DFT results

We ran TASK on CaPd2P2 (space group I4/mmm) (remark: not checked against measurements) and found that its combined area of the spin-up and spin-down Fermi surfaces is 23.0 Å⁻², its mean Fermi velocity v_F is 7.43 ×10⁵ m/s and its electronic density of states at the Fermi energy, N(E_F) is 0.326 states/(eV atom).
When the P42/mnm phase of SnO2 in which titanium substitutes for 2.08% of the tin atoms (5.7×10²⁰ dopants per cm³) (periodic dopants in charge state q = 0, undoped lattice parameters from r2SCAN, w/o SOC) is calculated with TASK on r2SCAN geometries (remark: not checked against measurements), the host-core-aligned shift of the valence band maximum (VBM) with doping is 0.018 eV, the fraction of spectral weight preserved at the valence band edge is 99 %, the fraction of the valence band edge state on titanium is 0.0 %, the conduction-band shift ΔE_c relative to the undoped crystal, aligned at the host cores is 0.070 eV, the Bloch character retained by the conduction band edge is 98 % and the percentage contribution of titanium to the conduction band minimum (CBM) is 0.3 %.